DFT results

Within DD-r2SCAN, substitutional Ir on the Sn site (Ir_Sn) in cassiterite (SnO2) (net spin 2 μB at charge +1 and 1 μB at charge 0) (remark: such values missed their lab check) is found to have a Franck–Condon shift dFC in charge state +1, from the geometry of charge state 0 of 0.71 eV, a Huang–Rhys factor in charge state +1, starting from the geometry of charge state 0 of 12, an effective phonon energy at charge +1, +1/0 configuration coordinate of 53 meV, a Franck–Condon shift dFC in charge state 0, from the geometry of charge state +1 of 0.72 eV, a Huang–Rhys factor in charge state 0, starting from the geometry of charge state +1 of 12 and an effective phonon energy at charge 0, +1/0 configuration coordinate of 53 meV.